Computed values

DFT (PBEsol) run on cubic O8SnZn6 (Fm-3m, no. 225) finished: compression modulus = 153 GPa
MACE-MPA-0 (machine-learned potential) run on tetragonal Ni2RuW (I4/mmm, no. 139) finished: compression modulus = 283 GPa
DFT (PBEsol) run on orthorhombic Au4InY (Cmmm, no. 65) finished: compression modulus = 121 GPa
HISS run on rhombohedral F6FrRu (R-3, no. 148) finished: compression modulus = 6 GPa
rVV10 run on monoclinic Pb3Se5TeZn3 (Cm, no. 8) finished: compression modulus = 26 GPa
AFQMC run on zinc-blende GaP (F-43m) finished: compression modulus = 91 GPa [measured: bulk modulus 89 GPa (cubic)]
PET-MAD-S 1.6 (machine-learned potential) run on rhombohedral Cl2CsIn (R-3m, no. 166) finished: compression modulus = 17 GPa
hybrid DFT (HSE06) run on tetragonal CaCuPtSi2 (I-4m2, no. 119) finished: compression modulus = 114 GPa
DFT (PBEsol) run on tetragonal Cu4W (I4/m, no. 87) finished: compression modulus = 201 GPa
DFT (PBEsol) run on Mg3La (Fm-3m) finished: compression modulus = 40 GPa
DFT (PBEsol) run on trigonal Cd6SSe4Te (P3m1, no. 156) finished: compression modulus = 51 GPa
PET-OMat-S (machine-learned potential) run on Rh2Fe3 (I4/mmm) finished: compression modulus = 183 GPa
PET-OMAD-S (machine-learned potential) run on tetragonal Cl5Cs2In (I4mm, no. 107) finished: compression modulus = 10 GPa
DFT (PBEsol) run on monoclinic AuNaP2 (Cm, no. 8) finished: compression modulus = 35 GPa
DFT (r2SCAN) run on HfTaRh2 (P-1) finished: compression modulus = 211 GPa
HSEsol run on monoclinic ordered Mg0.25Cd0.75Te0.25S0.75 (Cm, no. 8) finished: compression modulus = 57 GPa